crystal  symmetry  case  functional  remark  result
FeCo5Ni2  I4/mmm  (100) surface, 3.5 Å film  GGA-PBEsol  -  density of states within about 0.2 eV of the Fermi level 1.302 states/eV per atom; largest spin moment on one atom 2.869 μB
Co2Ni2Pt  I4/mmm, #139  (110) surface, 7.3 Å film  HSE  doubtful: the run may have ended in a false, metastable or unconverged electronic or spin state  density of states within about 0.2 eV of the Fermi level 0.217 states/eV per atom; spin polarisation near the Fermi level 13.70 %; largest spin moment on one atom 2.295 μB
AsFe2NSr  Cmcm, #63  -  HSE  -  density of states within about 0.2 eV of the Fermi level 0.421 states/eV per atom
CuNb2  -  film with its surfaces parallel to the (001) planes, about 9 Å thick, with Zr for the outermost Nb  v2-sregTM  -  density of states within about 0.2 eV of the Fermi level 1.004 states/eV per atom
BaFe2Se4  I4/m  (100) surface, 7.7 Å film  GGA-PBEsol  -  density of states within about 0.2 eV of the Fermi level 0.668 states/eV per atom; spin polarisation near the Fermi level -64.52 %; largest spin moment on one atom 0.769 μB
In3Se2  R-3m, #166  (10-11) surface, 10.5 Å film  HSE  -  density of states within about 0.2 eV of the Fermi level 0.193 states/eV per atom
Ta8V  I4/mmm  -  r²SCAN  -  density of states within about 0.2 eV of the Fermi level 1.352 states/eV per atom
AgBiMg  F-43m, #216  -  HSEsol  -  density of states within about 0.2 eV of the Fermi level 0.168 states/eV per atom; mean Fermi velocity 8.809 10⁵ m/s